H-covered Si(110) with one adatom bound to each topmost Si, etch step (*Si)(*SiH)2SiH + HCl(g) → (*Si)(*SiH)2SiCl + H2(g) (HCl replacing H), 1.25 nm² slab model by r2SCAN+rVV10 → zero-point correction to the activation barrier (from the adsorbed state) -0.02 eV, zero-point correction to the transition-state energy (relative to the separated reactants) 0.00 eV, zero-point correction to the adsorption energy before reaction 0.02 eV, zero-point correction to the reaction energy (from the separated reactants to the separated products) -0.08 eV
wurtzite GaN doped with 16.7% Sb on the cation sites, 0 GPa, Ga$_{40}$Sb$_8$N$_{48}$ quasirandom supercell, single configuration by PBEsol (remark: not checked against measurements; the gap is narrow, which makes responses unsure) → static permittivity perpendicular to c (at fixed strain) 20.49, static permittivity along c (at fixed strain) 22.61